We ran r²SCAN on Mg2SeS in R-3m and found that its modulus of rigidity is 51 GPa and its modulus of elasticity is 124 GPa.
We ran r²SCAN on Ti5Sn in P21/m and found that its modulus of rigidity is 51 GPa and its modulus of elasticity is 132 GPa.
When BaPd2Sn in P63/mmc is calculated with r2SCAN+rVV10, the modulus of rigidity is 25 GPa and the modulus of elasticity is 65 GPa.
We ran r²SCAN on EuTi2Bi2O in P4/mmm and found that its modulus of rigidity is 25.4 GPa and its modulus of elasticity is 68 GPa.
When Mg3IrO6 in R3 is calculated with r²SCAN, the modulus of rigidity is 82 GPa and the modulus of elasticity is 210 GPa.
When HgZn2S3 in Fdd2 is calculated with r2SCAN+rVV10, the modulus of rigidity is 26 GPa and the modulus of elasticity is 70 GPa.
We ran r2SCAN+rVV10 on 2H-InAs and found that its modulus of rigidity is 28 GPa and its modulus of elasticity is 73 GPa. Experiment gives InAs (F-43m) a shear modulus of 28 GPa and a Young's modulus of 76 GPa (polycrystal).
We ran r2SCAN+U on BaEr2CoO5 in Immm and found that its modulus of rigidity is 75 GPa and its modulus of elasticity is 192 GPa.
We ran r2SCAN+U+rVV10 on Cu2FeO4 in Imma and found that its modulus of rigidity is 66 GPa and its modulus of elasticity is 175 GPa.
We ran GGA-PBEsol on Y2Mg2Ti in I4/mmm and found that its modulus of rigidity is 32 GPa and its modulus of elasticity is 79 GPa.
We ran r²SCAN on YV6Sn6 in P6/mmm and found that its modulus of rigidity is 88 GPa and its modulus of elasticity is 216 GPa.
When Sr2RhO4 in I4/mmm is calculated with r²SCAN, the modulus of rigidity is 70 GPa and the modulus of elasticity is 180 GPa.
When Cs2LiSb in Cmcm is calculated with r2SCAN+rVV10, the modulus of rigidity is 5 GPa and the modulus of elasticity is 14 GPa.
When MnOs3 in P63/mmc is calculated with r²SCAN, the modulus of rigidity is 184 GPa and the modulus of elasticity is 452 GPa.
We ran r2SCAN+rVV10 on B1 NaH and found that its modulus of rigidity is 22 GPa and its modulus of elasticity is 51 GPa.
When Ti3Os in Immm is calculated with r²SCAN, the modulus of rigidity is 90 GPa and the modulus of elasticity is 228 GPa.
When CuC4H4O4·H2O in Pmn21 is calculated with r2SCAN+rVV10, the modulus of rigidity is 12 GPa and the modulus of elasticity is 31 GPa.
When YTa3N6 in Ia-3 is calculated with r²SCAN, the modulus of rigidity is 95 GPa and the modulus of elasticity is 248 GPa.
When Hg2Mo2O7 in P2/c is calculated with r2SCAN+U, the modulus of rigidity is 27 GPa and the modulus of elasticity is 69 GPa.
We ran r²SCAN on Heusler Co2TiGe and found that its modulus of rigidity is 99 GPa and its modulus of elasticity is 256 GPa.
When SiSe2 in P21/c is calculated with r2SCAN+rVV10, the modulus of rigidity is 8 GPa and the modulus of elasticity is 21 GPa.
We ran r²SCAN on RbK2(CO3)F in C2 and found that its modulus of rigidity is 14 GPa and its modulus of elasticity is 37 GPa.
We ran r2SCAN+U on LaFeGe2O7 in P21/c and found that its modulus of rigidity is 54 GPa and its modulus of elasticity is 143 GPa.
When K3Mg2Cl7 in I4/mmm is calculated with r²SCAN, the modulus of rigidity is 15 GPa and the modulus of elasticity is 37 GPa.